formula	symmetry	system	method	result
rhombohedral PRh₂Sr₃	#167	-	r²SCAN	Bader volume averaged over Sr sites 21.4 Å³; Bader volume averaged over Rh sites 33.5 Å³; Bader volume averaged over P sites 29.2 Å³
monoclinic Cl₄I₂TcTl₂	#12	-	r2SCAN+rVV10	ΔE_hull 6 meV/atom; energy of cohesion 3.13 eV/atom; mass per unit volume 5.59 g/cm³; DFT+SOC formation energy -0.924 eV/atom
rhombohedral EuS₅Y₄	#166	-	HSE06	calculated band gap E_g 0.00 eV
trigonal CaMnO₆Te	#163	-	HSE06	calculated minimum direct band gap 4.32 eV; calculated E_g (with SOC) 4.32 eV
orthorhombic BiO₅Rh₂	#62	-	r²SCAN	formation energy -1.07 eV/atom
LaPd2Bi	Pmmn	-	HSE06	calculated E_g (with SOC) 0.00 eV
monoclinic EuGeNi	#14	europium-151 Mössbauer spectra	r²SCAN	Eu Mössbauer isomer shift with respect to EuF₃ -7.6 mm/s; quadrupolar coupling constant at the Eu nucleus -4.20 mm/s; V_zz(Eu) -3.34 ×10²¹ V/m²; europium electric field gradient (EFG) asymmetry parameter 0.16
monoclinic AuCoSc₄	#15	-	r²SCAN	average net Bader charge per Sc atom 1.31 e; average net Bader charge per Co atom -2.39 e; average net Bader charge per Au atom -2.87 e
monoclinic CaCuO₁₂P₄	#15	-	r²SCAN	average volume per atom 12.7 Å³/atom
tetragonal GaMg₅Sn₄	#123	-	r²SCAN	unscreened Drude plasma frequency ħω_p 9.35 eV; lowest bare plasma energy over all polarisations 6.56 eV; lowest plasmon energy 12.89 eV; −Re(ε)/Im(ε) at a wavelength of 633 nm 0.58; solar absorptance α_s (opaque) 17 %; daylight transmission at 10 nm thickness 18 %
tetragonal Cl₆FeK₂Mn	#87	-	r2SCAN+U	calculated band gap E_g 2.85 eV
triclinic AlGe	#2	-	r²SCAN	Bader volume averaged over Al sites 9.8 Å³; Bader volume averaged over Ge sites 32.5 Å³